Computed values

compound	space group	method	theoretical band gap [eV]
triclinic Si4SeS5O2	P1, No. 1	GW (G₀W₀@r2SCAN)	5.00